First-principles data

According to HSE06, an O vacancy with added F near the interface of amorphous La2O3 on amorphous SiO2 (2.4 Å into the amorphous La2O3 from interface 1) (remark: one site in one model; this method missed its lab check) has an isotropic hyperfine coupling constant A_iso of the 139La nucleus with the most spin density, charge state 0 of 149.6 MHz. According to DD-PBE0 on HSE06 geometries, a nearest-neighbor Sn_{Si}–Pt_{Si} pair in Si (net charge +1, electron spin 1/2, roughly Cs local symmetry) has a total spin population on the Pt atoms of 0.17 electrons, a total spin population on the Si atoms of 0.82 electrons and a total spin population on the Sn atoms of 0.01 electrons. At the HSE06 level, a nearest-neighbor V_{Ga}–Be_{Ga} pair in β-Ga2O3 (charge -1, spin 1/2, on the Ga site with 4 O at a mean 1.84 Å and the Ga site with 6 O at a mean 2.00 Å, about C1 symmetry, nucleus: Ga with 4 O at 1.81 to 1.85 Å, 4.07 Å from the atom with the most spin) (remark: this charge is never the stable one; the ground state is unsure; the isotropic part lacks core polarization) shows a ⁶⁹Ga isotropic hyperfine coupling of 4.54 MHz and an axial hyperfine coupling constant b of ⁶⁹Ga (with A∥ = a + 2b) of 0.85 MHz. According to B3LYP-D4/C-PCM with no outer waters, aqueous [V(C3H2O4)(H2O)4]⁺ (octahedral, triplet, ligand bound by 2 carboxyl O; ligand, in any protonation state: malonate) has an O–H bond length of the H with the most positive partial charge of 0.972 Å, a ZPE of 402.8 kJ/mol and a coordination number of the V center of 6.